Computed values

Crystal; System; Theory; Remark; Result
reaction Ti(CH3)2Cp2* → Ti(CH2)(CH3)Cp2* + H* on Si/Ti-terminated C54-TiSi2(131) (axes a < b < c); -; r2SCAN+rVV10//rev-vdW-DF2; "the same calculation in rev-vdW-DF2 missed its lab check; the barrier may be too low, as DFT didn't follow the whole path"; "activation barrier from the adsorbed reactant 0.83 eV; energy of the transition state relative to the gas-phase reactant -1.16 eV"
H-covered GaN(000-1); neutral Ge atom on Ga's site, H on three top atoms in four, 1.05 nm² cell; r2SCAN+rVV10; "its electronic state is in doubt; the polar slab has an unscreened field"; mean length of the Ge atom's bonds to the host (in the second atomic layer) 1.87 Å
clean GaAs(110); Zr atom (bonded to 3 N and 5 C, and to As of the surface) of intact adsorbed ZrCp(NMe2)3, 0.74 nm⁻² coverage; r2SCAN+rVV10; -; "shortest bond length Zr-N 2.03 Å; longest bond length Zr-N 2.38 Å; shortest bond length Zr-C 2.52 Å; longest bond length Zr-C 2.57 Å; bond length Zr-As (to the surface) 3.26 Å; height above the adsorbate-free surface's top heavy atom 3.0 Å"
ferroelectric orthorhombic HfO2; C_O-Va_O pair, charge +1, spin 1/2, on the O site with 4 Hf at a mean 2.18 Å and the O site with 4 Hf at a mean 2.18 Å, about C1 symmetry, nucleus: Hf with 6 O at 2.06 to 2.34 Å and 1 C at 2.44 Å, 2.44 Å from the atom with the most spin; HSE06; "this charge is never the stable one; the electron may be partly the host's own; the isotropic part lacks core polarization"; "isotropic ¹⁷⁷Hf hyperfine coupling a 33.7 MHz; axial ¹⁷⁷Hf hyperfine coupling b (A∥ = a + 2b) 7.44 MHz"